DFT results

tetrakis(dimethylamino)tin on bare copper (100), molecularly adsorbed at 0.99 per nm² / rev-vdW-DF2 (remark: partly dissociated, with a bond stretched by over 18%; at best metastable, as a reacted form is lower in r2SCAN+rVV10) / closest bonding distance of adsorbate N to surface Cu 2.00 Å